| formula | system | functional | intrinsic atomic orbital partial charge on niobium [e] | Knizia IAO charge on the ligated Br atom [e] | mean q_IAO per H₂O ligand [e] | average intrinsic atomic orbital (IAO) charge per OH ligand [e] | IAO atomic charge of the oxido ligand [e] | IAO charge on the most positive H [e] |
|---|---|---|---|---|---|---|---|---|
| [NbOBr(OH)2(H2O)2] species in an aqueous medium | distorted octahedral singlet complex | ωB97M-V/SMD//B3LYP-D4 with no outer waters | 1.70 | -0.57 | 0.14 | -0.39 | -0.64 | 0.443 |